Calculated properties

polar orthorhombic (Pca21) ZrO2 with Sc on 12.5% of the cation sites and compensating vacancies on 3.12% of the O sites ((001) film at +2% biaxial strain, one quasi-random Zr28Sc4O62 cell) was studied in r2SCAN (remark: not checked against measurements; the polar phase is strongly distorted), where its mean static permittivity (at fixed strain) equals 30.7, its static permittivity normal to the film (at fixed strain) equals 37.7, its mean optical permittivity equals 4.89, its static permittivity along the long axis a (at fixed strain) equals 22.2, its static permittivity along b (at fixed strain) equals 32.1 and its static permittivity along the polar axis c (at fixed strain) equals 37.7.
the reaction Ni(PF3)* → Ni* + PF3* on Ni-terminated δ-Ni2Si(100) (axes b < a < c) precovered with 8.6 SiCl per nm² (A = 1.05 nm²) was studied in rev-vdW-DF2 (remark: this method puts whole depositions too far uphill; the layer rearranges into a higher form than its reference, and a lower one may exist; the layer rearranges into a lower form than its reference; the layer has a lower arrangement that the search missed), where its reaction energy (each species adsorbed separately) equals -0.37 eV.
the aqueous cleavage of the Ge-Si bond of Ge(SiH3)3-SiH3 (a cluster model of SiGe) by water (helped by H3PO4) (3 further explicit waters, etchant at 1 mol/L, direct path with no adduct) was studied in r2SCAN-D4/SMD//B3LYP-D4 (remark: this method missed its lab check), where its Gibbs energy of the reactant complex relative to the separated reactants (25 °C) equals 38.1 kJ/mol, its Gibbs energy of the transition state relative to the separated reactants (Ge-O forms, Ge-Si breaks and H transfer, 25 °C) equals 192.0 kJ/mol and its Gibbs energy of the product complex relative to the separated reactants (25 °C) equals 54.0 kJ/mol.
the aqueous cleavage of the In-P bond of In(OH)2(H2O)-PH2 (a cluster model of InP) by HF (no further explicit waters, etchant at 1 mol/L, a path on which the metal first binds the new group) was studied in ωB97M-V/C-PCM//B3LYP-D4 (remark: this method missed its lab check; the metal has fewer neighbors than in many solids, so may react far more easily than its film; the metal may hold too few waters; ωB97M-V's barriers on metals are below measured ones), where its log10 of the Eyring rate per bond in s⁻¹ (25 °C, 1 mol/L of etchant) equals -8.5.
Within r2SCAN, an O atom (bonded to 3 Ga; 3.85 Å from the defect) at interstitial H (charge +1; as a hydroxyl; nearest metals Ga at 2.3 Å, Ga at 2.6 Å, Ga at 2.7 Å, Ga at 2.7 Å and Ga at 2.9 Å) in amorphous Ga2O3 (remark: such values missed their lab check; a learned potential made the glass) is found to have a quadrupole coupling C_Q of ¹⁷O of 5.82 MHz and a field-gradient asymmetry η of 0.31.
Within r2SCAN on HSE06 geometries, Ag on Ga's site in wurtzite GaN in P63mc (charge -1, spin 1/2, about C3v symmetry, nucleus: N with 4 Ga at 1.94 to 1.96 Å, 3.04 Å from the atom with the most spin, mean of 3 alike) (remark: in a test radical the isotropic part was over 25% off the all-electron value) is found to have an isotropic ¹⁴N hyperfine coupling a of 3.60 MHz and an axial ¹⁴N hyperfine coupling b (A∥ = a + 2b) of 1.26 MHz.
Within DD-PBE0 on r2SCAN geometries, an extra Ge atom in amorphous Ta3N5 (charge +4, Fermi level at mid-gap, mean over cells' lowest sites) (remark: not checked against measurements; a learned potential made the glass) is found to have a solution energy (against a free Ge atom) of -5.25 eV.
Ta diffusing by the vacancy mechanism in Os in P6₃/mmc, #194 (substitutional on the Os site, paired with V_Os) was studied in optB86b-vdW on r2SCAN geometries (remark: the same calculation in r2SCAN missed its lab check on differences between solutes), where its activation energy of diffusion with equilibrium vacancies equals 6.25 eV and its activation energy of diffusion at a fixed vacancy concentration equals 2.95 eV.
Within HSE06 on r2SCAN geometries, B-site Fe at the 30° As-core Shockley partial in BAs in F4̄3m, #216 (Burgers vector 1/6⟨112⟩, line along ⟨110⟩, glide plane (111), core structure: glide set, with its core atoms paired along the line, one defect per 13.5 Å of line) (remark: the same calculation in r2SCAN missed its lab check in Si; the core shifts or is rebuilt, so it depends on the defects' spacing; includes the potential of a charged line, which depends on the cell) is found to have a binding energy to the dislocation (positive if they attract, Fermi level 0.12 eV above the valence band) of 1.27 eV and a binding energy to the dislocation (positive if they attract, Fermi level 1.16 eV above the valence band) of 1.63 eV.
Within PBEsol ΔSCF on r2SCAN+rVV10 geometries, an N atom (in a molecule with no bond to the surface; bonded to 2 H and C; accepting an H bond from O, donating an H bond to O) of intact adsorbed MeNH2 on amorphous SiO₂ with 4.1 OH groups/nm² (coverage 0.69 × 10¹⁴ cm⁻²) (remark: not checked against measurements; one small patch, and a learned potential made the glass; the surface is metastable, as it has a lower form) is found to have a core-level N 1s binding-energy shift (relative to N bonded to 2 H and C in gaseous MeNH2) of 0.30 eV.
The band of the Ga-O stretch of O bonded to Ga and Si (one mode per cell) at the reacting site before the step O-H* + O-SiH2(NEt2)* → (O)2SiH2* + HNEt2 (earlier: SiH2(NEt2)2 binds at O-H and loses NEt2 as HNEt2) on amorphous InGaZnO4 with 6.9 OH per nm² (1.2 nm² cell) was studied in PBEsol (remark: such values missed their lab check in r2SCAN+rVV10; one small patch, and a learned potential made the glass), where its harmonic wavenumber equals 566 cm-1.
Within rev-vdW-DF2, an ordered monolayer of the sulfonic acid C18H38O3S (R-SO3H → RSO3* + H*, R = octadecyl, H* on a surface anion) on bare tetragonal SrTiO3(001), TiO2-ended (coverage 3.3 molecules nm⁻², 1 per surface cell) (remark: this kind of calculation missed its lab check; such changes were mostly too negative) is found to have a change in work function on coating (the step in the vacuum level, with no band bending) of -1.17 eV.
An O atom (bonded to 3 In and 1 Ga; 3.39 Å from the defect) at an O vacancy holding two H (charge +2; as one H on metal and a hydroxyl; the missing O was bonded to 4 In; nearest metals In at 2.1 Å, In at 2.2 Å, In at 2.5 Å, In at 2.6 Å and Ga at 3.6 Å) in indium gallium oxide (amorphous, 2 In per 1 Ga) was studied in HSE06 on r2SCAN geometries (remark: such values missed their lab check; a learned potential made the glass), where its quadrupole coupling C_Q of ¹⁷O equals -2.31 MHz.
vacancy-compensated Eu-doped ZrO₂ (monoclinic, P21/c) with 6.25% Eu on cation sites and 1.56% vacancies on O sites (σ = 0, single SQS configuration, Zr₃₀Eu₂O₆₃) was studied in LDA (remark: not checked against measurements), where its mean optical permittivity equals 5.20.
Within r2SCAN-D4//ωB97X-D3(BJ), the homogeneous gas-phase protolytic reaction between TiCl₄ and PH₃ producing Ti(PH₂)Cl₃ and HCl (remark: the same calculation in ωB97M-V missed its lab check on transition metals' reaction enthalpies) is found to have a reaction enthalpy at 298 K of 120.9 kJ/mol.
Within harmonic transition-state theory on rev-vdW-DF2, Cl loss from AlCl₃* to give AlCl₂* and Cl* on the Al-terminated (001) facet of θ-CuAl₂ already covered by 6.8 I adatoms per nm² (A = 1.46 nm²) (remark: this method missed its lab check on clean surfaces' barriers; the surface itself rearranges; the saddle has no imaginary mode on a rigid slab; the layer rearranges into a higher form than its reference, and a lower one may exist; may be too fast, as any rise to the separated fragments isn't counted) is found to have a log10 of the forward rate constant in s⁻¹ (200 °C) of 1.0, a log10 of the forward rate constant in s⁻¹ (300 °C) of 2.8 and a log10 of the forward rate constant in s⁻¹ (400 °C) of 4.1.
Within PBEsol, Mn on the Si site at the coincidence interface between B20 CoSi(001) and Ti-terminated TiN(111) (1 solute per 1.15 nm², 6:15 surface unit cell match, twist angle 0°, TiN strain 1.5% and -2.4%) (remark: not checked against measurements; an idealized interface, with no sites tried inside the TiN; the interface was relaxed in a higher electronic state) is found to have a segregation energy from a substitutional site in bulk CoSi (negative if bound) (most stable site) of -0.55 eV.
Hᵢ-Mg_Ti in rutile (TiO₂) (charge 0, spin 1/2, about C1 symmetry, nucleus: Mg with 6 O at 2.02 to 2.09 Å, part of the defect, 2.09 Å from the atom with the most spin) was studied in HSE06 (remark: this charge is never the stable one; the isotropic part lacks core polarization), where its isotropic ²⁵Mg hyperfine coupling a equals 2.08 MHz and its axial ²⁵Mg hyperfine coupling b (A∥ = a + 2b) equals -0.27 MHz.
Within r2SCAN+rVV10, Br adsorbed on clean Mo(211), coverage 16.5 nm⁻² (cell area 0.97 nm²) (remark: a rebuilt layer, which a real surface needn't reach; r2SCAN+rVV10's magnetism here may be an artefact) is found to have a mean Bader charge (added Br bonded to 2 Mo) of -0.48 e and a mean Br-Mo bond length (added Br bonded to 2 Mo) of 2.620 Å.
the Y monomer on monolayer WSe₂ was studied in rev-vdW-DF2 (remark: the same calculation in r2SCAN+rVV10 missed its lab check on barriers; a closer site of lower spin may have been missed; assumes that the spin changes freely along the path), where its hopping diffusion barrier in the easiest direction equals 0.459 eV.
the aqueous cleavage of the Si-P bond of SiH2(OH)-PH2 (a cluster model of phosphorus-doped silicon) by acid hydrolysis with H3O⁺ (extra explicit H2O: 3, etchant: 1 mol/L, pathway: direct, no adduct) was studied in ωB97M-V/C-PCM//B3LYP-D4 (remark: this method missed its lab check; probably too high, as the hydronium must stay beside the bond), where its Gibbs energy barrier at 25 °C (largest rise from the reactants or any minimum reached first) equals 73.6 kJ/mol and its log10 of the Eyring rate per bond in s⁻¹ (25 °C, 1 mol/L of etchant) equals -0.1.
Al₂O₃(011̄1) surface in R3̄c, #167 (corundum-type structure, 11.8 Å slab, relaxed in the 1×1 cell, a corrugated cut whose sides interlock by 0.44 Å, with O outermost on both sides, for the O atom 0.28 Å below the outermost atom) was studied in r2SCAN (remark: may depend on the slab's thickness), where its outward displacement from the bulk site equals 0.23 Å, its lateral displacement from the bulk site equals 0.45 Å, its Bader charge equals -1.65 e and its shortest O-Al distance equals 1.786 Å.
An O atom (neighbours Zn at 2.05 Å (which has 4 O), In at 2.19 Å (5 O), In at 2.22 Å (6 O), In at 2.30 Å (5 O), Zn at 2.33 Å (5 O)) in indium zinc oxide (amorphous, 1 In per 2 Zn) (quenched structure 1, no defects, broadening of 1 eV, energy axis shifted so the ZnO peak matches experiment) was studied in LAK with a full core hole on r2SCAN geometries (remark: such values missed their lab check; a learned potential made the glass), where its onset of the O K-edge absorption (where the cross-section reaches 0.25 Mb) equals 531.56 eV, its centroid of the O K-edge absorption (over 528 to 548 eV) equals 538.52 eV, its peak energy of the O K-edge absorption (1st of 3 peaks) equals 533.7 eV, its peak energy of the O K-edge absorption (2nd of 3 peaks) equals 539.1 eV and its peak energy of the O K-edge absorption (3rd of 3 peaks) equals 541.0 eV.
A surface Hf atom (bonded to 7 O and F; 5.5 Å below the adsorbate-free surface's top heavy atom) beside intact adsorbed AlEt3 on F-terminated m-HfO₂(1̄11) (18.3 F nm⁻²) (coverage 0.76 × 10¹⁴ cm⁻²) was studied in r2SCAN ΔSCF on r2SCAN+rVV10 geometries (remark: its lab check passed, but had no case like this; the surface is metastable, as it has a lower form; partly dissociated, with a bond stretched by over 18%; its calibration, in a metal, may not carry over; a bond of the surface opens; less sure for a transition metal in a compound), where its core-level Hf 4f7/2 binding energy (from the vacuum level of the adsorbate-free surface, calibrated to one measured line) equals 23.86 eV.